First-principles data

Within LDA, the InAuPd₄ (100) surface in C2/m, monoclinic (8.4 Å film) (remark: doubtful: it includes the strain energy of another functional's geometry) is found to have a surface energy σ of 1.96 J/m^2.

The neutral point defect V_In (next to 4 P) in Ga₄In₃P₃As₄ in R3m, rhombohedral (42-atom cell) was studied in r2SCAN (remark: doubtful: the moment doesn't fit the electron count, so bands are partly filled on this k-mesh), where its calculated energy gap between occupied and unoccupied states equals 0.000 eV.

Within r²SCAN+D3(BJ), vanadium substituting for niobium in W₂NbS₃Se₃ in P3m1, trigonal (1 in 4) is found to have a mean density of states in a window of roughly ±0.4 eV centred on E_F of 0.126 states/eV per atom, a spin polarization near the Fermi level of -37.24 %, a net spin magnetic moment per cell of 3.578 μB and a maximum local spin moment of 1.355 μB.

Within PBEsol, the neutral point defect V_Ag in Sn₃AgZr₅ in P6₃/mcm, hexagonal (36-atom cell, from the pure elements) is found to have an E_form of 0.47 eV.

Within rVV10, the point defect Cl_S (next to 2 Sn and 1 Ti) in Sn₂TiZrS₈ in P2/m, monoclinic (1 in 16) is found to have a mean density of states in a window of roughly ±0.4 eV centred on E_F of 0.179 states/eV per atom.

The neutral point defect V_Rh in PtRh₄ in I4/m, tetragonal (30-atom cell) was studied in HSE06, where its mean density of states in a window of roughly ±0.4 eV centred on E_F equals 0.969 states/eV per atom.

Within r2SCAN, Ir₂LaMgGe₂ in P3̄m1, trigonal (remark: without LO-TO splitting) is found to have a highest-frequency Γ mode without LO–TO splitting of 278 1/cm.

Within r²SCAN+rVV10, a sheet of SiBiTe3 in P-31m (1 layer) is found to have a directional harmonic mean hole mass ⟨1/m_h*⟩⁻¹ of 0.782 m_0.

Within PBEsol, the point defect Ti_Sc in AgScRb₂F₆ in R3̄, rhombohedral (1 in 4) is found to have a calculated largest E_g near the Fermi energy of 3.117 eV and a calculated energy gap between occupied and unoccupied states of 0.000 eV.

the BiKSe₂ (112̄0) surface in R3m, rhombohedral (8.4 Å film) was studied in HLE16, where its conduction band minimum below the vacuum level equals 3.23 eV.

A (10-11) film of Na2Li2PbSb2 (about 8 Å thick (on the ordered crystal's own axes)) was studied in PBEsol, where its conduction band minimum below the vacuum level equals 3.31 eV.

The neutral point defect V_In (site 3 of 4) in In₄N₃As in P3m1, trigonal (32-atom cell, from the pure elements) was studied in rev-vdW-DF2 (remark: doubtful), where its E_form equals -0.09 eV.